First-principles data

At the r²SCAN with spin–orbit coupling level, mobile holes (h⁺) in CsO₈P₂Sb (P3̄, #147) shows a S (600 K, doping 1e+18 cm⁻³) of 810 uV/K, a S (600 K, doping 1e+19 cm⁻³) of 612 uV/K, a S (600 K, doping 1e+20 cm⁻³) of 414 uV/K and a S (600 K, doping 1e+21 cm⁻³) of 217 uV/K.

At the r²SCAN with spin–orbit coupling level, holes in Ba3MgPtO6 (R-3c) (remark: The holes are so heavy that they may hop rather than move in bands, which the calculation assumes) shows a S (600 K, doping 1e+18 cm⁻³) of 773 uV/K, a S (600 K, doping 1e+19 cm⁻³) of 575 uV/K, a S (600 K, doping 1e+20 cm⁻³) of 376 uV/K and a S (600 K, doping 1e+21 cm⁻³) of 174 uV/K.

At the r²SCAN with spin–orbit coupling level, electrons in LiNbF6 (R-3) (remark: The electrons are so heavy that they may hop rather than move in bands, which the calculation assumes) shows a S (600 K, doping 1e+18 cm⁻³) of -901 uV/K, a S (600 K, doping 1e+19 cm⁻³) of -703 uV/K, a S (600 K, doping 1e+20 cm⁻³) of -504 uV/K and a S (600 K, doping 1e+21 cm⁻³) of -305 uV/K.

At the r²SCAN with spin–orbit coupling level, electron transport in O₆Si₂Zr (C2/c, #15) (remark: The electrons are so heavy that they may hop rather than move in bands, which the calculation assumes) shows a S (600 K, doping 1e+18 cm⁻³) of -820 uV/K, a S (600 K, doping 1e+19 cm⁻³) of -621 uV/K, a S (600 K, doping 1e+20 cm⁻³) of -423 uV/K and a S (600 K, doping 1e+21 cm⁻³) of -223 uV/K.

According to r²SCAN with spin–orbit coupling, electron transport in F₄GaSn (C2/m, #12) has a S (600 K, doping 1e+18 cm⁻³) of -661 uV/K, a S (600 K, doping 1e+19 cm⁻³) of -463 uV/K, a S (600 K, doping 1e+20 cm⁻³) of -271 uV/K and a S (600 K, doping 1e+21 cm⁻³) of -106 uV/K.

At the r²SCAN with spin–orbit coupling level, holes in CaAl12Si4O27 (P-3) (remark: The holes are so heavy that they may hop rather than move in bands, which the calculation assumes) shows a S (600 K, doping 1e+18 cm⁻³) of 850 uV/K, a S (600 K, doping 1e+19 cm⁻³) of 651 uV/K, a S (600 K, doping 1e+20 cm⁻³) of 453 uV/K and a S (600 K, doping 1e+21 cm⁻³) of 255 uV/K.

According to r²SCAN with spin–orbit coupling, mobile holes (h⁺) in BiCuP₂Se₆ (R3̄, #148) (remark: The undoped crystal's own electrons and holes change the coefficient by 10 μV/K or more up to 10¹⁸ per cm³ at 900 K, and the second set's often at heavier doping and lower temperature too. Those values hang on the gap, and on giving electrons and holes the same relaxation time. r2SCAN usually makes a gap too narrow. HSE06 gives these bands a gap of 1.61 eV) has a S (600 K, doping 1e+18 cm⁻³) of 697 uV/K, a S (600 K, doping 1e+19 cm⁻³) of 498 uV/K, a S (600 K, doping 1e+20 cm⁻³) of 300 uV/K and a S (600 K, doping 1e+21 cm⁻³) of 109 uV/K.

According to r²SCAN with spin–orbit coupling, holes in In3AlAs4 (P-43m) (remark: The undoped crystal's own electrons and holes change the coefficient by 10 μV/K or more up to 10¹⁸ per cm³ at 900 K, and the second set's often at heavier doping and lower temperature too. Those values hang on the gap, and on giving electrons and holes the same relaxation time. r2SCAN usually makes a gap too narrow. HSE06 gives these bands a gap of 0.93 eV) has a S (600 K, doping 1e+18 cm⁻³) of 597 uV/K, a S (600 K, doping 1e+19 cm⁻³) of 403 uV/K, a S (600 K, doping 1e+20 cm⁻³) of 218 uV/K and a S (600 K, doping 1e+21 cm⁻³) of 89 uV/K.